Simulation summary

## gas-phase ion-pair dissociation e⁻ + Si(SiH$_{3}$)F$_{2}$ → Si(SiH$_{3}$)F⁺ + F⁻ + e⁻
CCSD(T)//ωB97X-D3(BJ) results
remark: not checked against measurements
0 K thermochemical limit for the reaction: 10.31 eV

## the gas-phase dissociative electron attachment e⁻ + POCl → PCl + O⁻
PBE0-D3(BJ)//ωB97X-D3(BJ) results
remark: not checked against measurements
0 K thermochemical limit for the reaction: 4.90 eV

## I⁻ production by DEA to gas-phase GaClI$_{2}$ with GaClI as the neutral fragment
ωB97M-V//ωB97X-D3(BJ) results
remark: not checked against measurements
0 K thermochemical limit for the reaction: -0.19 eV

## Mo⁻ + NH$_{3}$ channel in DEA to Mo(NH$_{3}$) in the gas phase
r2SCAN-D4//ωB97X-D3(BJ) results
remark: not checked against measurements; a ground state's spin is unsure
0 K thermochemical limit for the reaction: -0.10 eV

## the gas-phase dissociative electron attachment e⁻ + RuCl(CO) → RuCl⁻ + CO
ωB97M-V//ωB97X-D3(BJ) results
remark: not checked against measurements; a ground state's spin is unsure
0 K thermochemical limit for the reaction: 0.30 eV

## the gas-phase dissociative electron attachment e⁻ + B(OEt) → B⁻ + OEt
CCSD(T)//ωB97X-D3(BJ) results
remark: not checked against measurements; a structure keeps a stray imaginary mode
0 K thermochemical limit for the reaction: 5.94 eV

## gas-phase dissociative ionization e⁻ + In(acac) → In + acac⁺ (rearranged) + 2 e⁻, acac: acetylacetonato
PBE0-D3(BJ)//ωB97X-D3(BJ) results
remark: not checked against measurements
0 K thermochemical limit for the reaction: 12.15 eV

## the gas-phase ion-pair formation e⁻ + In(OH)3 → In(OH)2⁺ + OH⁻ + e⁻
PBE0-D3(BJ)//ωB97X-D3(BJ) results
remark: not checked against measurements
0 K thermochemical limit for the reaction: 9.48 eV

## gas-phase dissociative electron attachment e⁻ + LuMe2 → LuMe + CH3⁻
PBE0-D3(BJ)//ωB97X-D3(BJ) results
remark: not checked against measurements
0 K thermochemical limit for the reaction: 2.27 eV

## gas-phase electron-impact dissociative ionization e + RuO$_{2}$(OH)$_{2}$ → RuO$_{2}$(OH)⁺ + OH + 2e
ωB97M-V//ωB97X-D3(BJ) results
remark: not checked against measurements
0 K thermochemical limit for the reaction: 12.84 eV

## O-loss channel forming CF$_{3}$CH$_{2}$⁻ in DEA to gaseous OCH$_{2}$CF$_{3}$, parent molecule: 2,2,2-trifluoroethoxyl radical
B2GP-PLYP-D3(BJ)//ωB97X-D3(BJ) results
remark: not checked against measurements
0 K thermochemical limit for the reaction: 2.38 eV

## gas-phase dissociative ionization e⁻ + YH(OMe)2 → Y(OMe)2 + H⁺ + 2 e⁻
PBE0-D3(BJ)//ωB97X-D3(BJ) results
remark: not checked against measurements
0 K thermochemical limit for the reaction: 16.39 eV